First-principles data

DFT (LDA) predicts that Be in P63/mmc (at 10 GPa) has a ρ × λ parallel to the c axis of 25.17 10⁻¹⁶ Ω m².

DFT-PBEsol predicts that D022 Al₃Nb in #139 has a ρ × λ parallel to the c axis of 60.71 10⁻¹⁶ Ω m².

DFT-r2SCAN predicts that CsCl-type AlIr (-1% biaxial strain in the (001) plane) has a ρ × λ parallel to the c axis of 16.91 10⁻¹⁶ Ω m², an E_strained − E_unstrained of 3.559 meV per atom and a mean in-plane stress σ_∥ (positive = tensile) of -3.201 GPa.

DFT-PBEsol gives cubic Laves phase Ir₂Sr (+3% biaxial strain in the (001) plane, other dimensions held) a ρ × λ parallel to the c axis of 11.51 10⁻¹⁶ Ω m², an E_strained − E_unstrained of 35.12 meV per atom and a mean in-plane stress σ_∥ (positive = tensile) of 9.341 GPa.

DFT-PBEsol gives CaGe2 in R-3m (on the lattice of CaSi2) a ρ × λ parallel to the c axis of 33.00 10⁻¹⁶ Ω m².

DFT-PBEsol predicts that Os₂YSi₂ in #139 has a ρ × λ parallel to the c axis of 8.705 10⁻¹⁶ Ω m².

DFT-PBEsol gives VN in #189 a ρ × λ parallel to the c axis of 23.46 10⁻¹⁶ Ω m².

DFT-r2SCAN predicts that Ta₂Ru₃Ti in #164 has a ρ × λ parallel to the c axis of 7.740 10⁻¹⁶ Ω m².

DFT-r2SCAN predicts that TiZrN2 in P-6m2 has a ρ × λ parallel to the c axis of 8.133 10⁻¹⁶ Ω m².

DFT-PBEsol gives RuO2 in P42/mnm a ρ × λ parallel to the c axis of 10.96 10⁻¹⁶ Ω m².

DFT-PBE gives alpha-Ti (-2.4% biaxial strain in the (0001) plane, other dimensions held) a ρ × λ parallel to the c axis of 9.575 10⁻¹⁶ Ω m², an E_strained − E_unstrained of 17.50 meV per atom and a mean in-plane stress σ_∥ (positive = tensile) of -6.880 GPa.

DFT-r2SCAN predicts that VTaHfC₂ in #160 has a ρ × λ parallel to the c axis of 22.67 10⁻¹⁶ Ω m².

DFT-r2SCAN gives TiAl3-type Ga₃Nb a ρ × λ parallel to the c axis of 40.58 10⁻¹⁶ Ω m².

DFT-PBE predicts that TaW₂ in #164 has a ρ × λ parallel to the c axis of 8.726 10⁻¹⁶ Ω m².

DFT-r2SCAN predicts that AlB2-type HfB₂ in #191 (-2.4% uniaxial strain along [0001]) has a ρ × λ parallel to the c axis of 25.15 10⁻¹⁶ Ω m², an E_strained − E_unstrained of 7.731 meV per atom and a uniaxial stress (tension positive) of -10.31 GPa.

DFT-r2SCAN predicts that tetragonal SrSi₂ has a ρ × λ parallel to the c axis of 38.24 10⁻¹⁶ Ω m².

PBEsol+D3(BJ) predicts that hexagonal close-packed Zn (-2.4% biaxial strain in the (0001) plane) has a ρ × λ parallel to the c axis of 6.662 10⁻¹⁶ Ω m² and a mean in-plane stress σ_∥ (positive = tensile) of -7.153 GPa.

DFT-PBEsol gives α-Ta₂C (-1.2% biaxial strain in the (0001) plane) a ρ × λ parallel to the c axis of 21.61 10⁻¹⁶ Ω m², an E_strained − E_unstrained of 7.419 meV per atom and a mean in-plane stress σ_∥ (positive = tensile) of -7.281 GPa.

DFT-PBEsol predicts that IrO₂ in #136 has a ρ × λ parallel to the c axis of 15.62 10⁻¹⁶ Ω m².

DFT-PBEsol predicts that hexagonal WC in #187 (+1.2% uniaxial strain along [0001]) has a ρ × λ parallel to the c axis of 25.93 10⁻¹⁶ Ω m², an E_strained − E_unstrained of 4.179 meV per atom and a uniaxial stress (tension positive) of 10.71 GPa.

DFT-r2SCAN gives Li2F in P-3m1 a ρ × λ parallel to the c axis of 292.6 10⁻¹⁶ Ω m².

DFT-PBEsol gives hexagonal close-packed Re (at 7.5 GPa) a ρ × λ parallel to the c axis of 4.433 10⁻¹⁶ Ω m².

DFT-PBEsol predicts that Ga₂AgTi in #156 has a ρ × λ parallel to the c axis of 17.76 10⁻¹⁶ Ω m².

DFT-PBE predicts that NiRu in #123 has a ρ × λ parallel to the c axis of 4.631 10⁻¹⁶ Ω m².

DFT-PBEsol gives Hf₂Ge in #140 (at 6 GPa) a ρ × λ parallel to the c axis of 10.57 10⁻¹⁶ Ω m².

DFT-r2SCAN gives Co₂LaB₂ in #139 (+2% uniaxial strain along [001]) a ρ × λ parallel to the c axis of 12.37 10⁻¹⁶ Ω m², an E_strained − E_unstrained of 2.610 meV per atom and a uniaxial stress (tension positive) of 3.224 GPa.

DFT-PBEsol gives Ni₃Mg₂B in #166 (on the lattice of Mg2Ni3P) a ρ × λ parallel to the c axis of 8.441 10⁻¹⁶ Ω m².

DFT-r2SCAN gives Ru₂CaP₂ in #139 (on the lattice of CaNi2P2) a ρ × λ parallel to the c axis of 11.47 10⁻¹⁶ Ω m².

DFT-PBEsol predicts that Li3Al2 in R-3m has a ρ × λ parallel to the c axis of 18.92 10⁻¹⁶ Ω m².

DFT-r2SCAN predicts that WTiCN in #123 has a ρ × λ parallel to the c axis of 5.018 10⁻¹⁶ Ω m².

DFT-PBEsol predicts that Rh₂BaP₂ in #139 has a ρ × λ parallel to the c axis of 16.04 10⁻¹⁶ Ω m².

DFT-PBEsol gives ZrHf₂C₃ in #164 a ρ × λ parallel to the c axis of 27.99 10⁻¹⁶ Ω m².